First-principles data

crystal; system; method; remark; energy of molecular adsorption, with negative values meaning bound [eV]
amorphous TiO2 with 4.1×10¹⁴ OH/cm²; trichloro(cyclopentadienyl)hafnium adsorbed, surface cell area 1.46 nm²; HSE06-D3(BJ)//r²SCAN+rVV10; "not checked against measurements; one patch of a glass that a learned potential made"; -2.02